Calculations on Co3PtSi4 (R3) (at 4 GPa) with LDA yield a density of states N(E) averaged over approximately E_F ± 0.2 eV of 0.418 states/eV per atom. With GGA-PBE, we obtain for LaLuAl2O6 (P4/mmm) an electron effective mass of 0.53 m_0.